DFT results

A Zn atom (bonded to 3 O; to 4 O without the defect; 2.92 Å from the defect) at an O vacancy holding one H (charge +1; as H on metal; the missing O was bonded to 1 In and 2 Zn; nearest metals Zn at 1.8 Å, In at 2.2 Å, Zn at 2.9 Å, Ga at 3.1 Å and Ga at 3.2 Å) in low-density amorphous structure of InGaZnO4 at 5.24 grams per cubic centimetre was studied in HSE06 on r2SCAN geometries (remark: such values missed their lab check; a learned potential made the glass), where its quadrupole coupling C_Q of ⁶⁷Zn equals 53.3 MHz.

A Zn atom (bonded to 4 O; to 5 O without the defect; 3.67 Å from the defect) at an O vacancy (charge 0; the missing O was bonded to 1 In, 1 Ga and 2 Zn; nearest metals Ga at 1.5 Å, In at 2.0 Å, Zn at 2.1 Å, Zn at 2.8 Å and Zn at 2.9 Å) in amorphous In-Ga-Zn-O (In:Ga:Zn = 5:1:6) was studied in LAK on r2SCAN geometries (remark: such values missed their lab check; a learned potential made the glass), where its quadrupole coupling C_Q of ⁶⁷Zn equals 18.7 MHz.

A Zn atom (bonded to 4 O; 2.68 Å from the defect) at interstitial H (charge -1; as a hydroxyl; nearest metals Zn at 2.4 Å, Zn at 2.7 Å, In at 2.7 Å, In at 2.7 Å and In at 2.8 Å) in amorphous In-Ga-Zn-O (In:Ga:Zn = 1:3:6) was studied in LAK on r2SCAN geometries (remark: such values missed their lab check; a learned potential made the glass; metals trap two of the electrons, and in HSE06 such forms are almost never as stable as charge +1; includes a lasting rearrangement of the glass), where its quadrupole coupling C_Q of ⁶⁷Zn equals 14.1 MHz.

Within LAK on r2SCAN geometries, a Zn atom (bonded to 4 O at 1.93 to 2.04 Å) (the higher in coupling of 2 such) in amorphous In-Ga-Zn oxide (In:Ga:Zn = 1:1:2) (defect-free, quenched sample 4) (remark: such values missed their lab check; a learned potential made the glass) is found to have a quadrupole coupling C_Q of ⁶⁷Zn of 14.5 MHz.

A Zn atom (bonded to 5 O; 2.71 Å from the defect) at interstitial H (charge -1; as a hydroxyl; nearest metals Zn at 2.4 Å, Ga at 2.4 Å, Zn at 2.4 Å, Zn at 2.7 Å and Zn at 2.7 Å) in amorphous Ga-Zn oxide (Ga:Zn = 1:2) was studied in DFT (r2SCAN) (remark: such values missed their lab check; a learned potential made the glass; metals trap two of the electrons, and in HSE06 such forms are almost never as stable as charge +1), where its quadrupole coupling C_Q of ⁶⁷Zn equals 24.0 MHz and its field-gradient asymmetry η equals 0.68.

Within HSE06 on r2SCAN geometries, a Zn atom (bonded to 4 O; 2.91 Å from the defect) at interstitial H (charge -1; as a hydroxyl; nearest metals Zn at 2.3 Å, Zn at 2.4 Å, Zn at 2.5 Å, Zn at 2.7 Å and Zn at 2.9 Å) in amorphous In-Zn-O with In:Zn = 1:3 (remark: such values missed their lab check; a learned potential made the glass; it may ionize in a larger cell; metals trap two of the electrons, and in HSE06 such forms are almost never as stable as charge +1; includes a lasting rearrangement of the glass) is found to have a quadrupole coupling C_Q of ⁶⁷Zn of 27.5 MHz.

Within DFT (r2SCAN), a Zn atom (bonded to 4 O; 3.38 Å from the defect) at interstitial H (charge -1; as a hydroxyl; nearest metals Zn at 2.4 Å, Ga at 2.5 Å, Zn at 3.0 Å, In at 3.2 Å and Ga at 3.3 Å) in amorphous In-Ga-Zn-O (In:Ga:Zn = 4:2:3) (remark: such values missed their lab check; a learned potential made the glass; it may ionize in a larger cell; metals trap two of the electrons, and in HSE06 such forms are almost never as stable as charge +1; includes a lasting rearrangement of the glass) is found to have a quadrupole coupling C_Q of ⁶⁷Zn of 15.4 MHz and a field-gradient asymmetry η of 0.20.

A Zn atom (bonded to 3 O; to 4 O without the defect; 2.84 Å from the defect) at interstitial H (charge -1; as a hydroxyl; nearest metals Ga at 2.5 Å, Ga at 2.5 Å, Zn at 2.5 Å, Zn at 2.6 Å and Zn at 2.8 Å) in amorphous Ga-Zn-O with Ga:Zn = 1:1 was studied in HSE06 on r2SCAN geometries (remark: such values missed their lab check; a learned potential made the glass; metals trap two of the electrons, and in HSE06 such forms are almost never as stable as charge +1), where its quadrupole coupling C_Q of ⁶⁷Zn equals 33.7 MHz.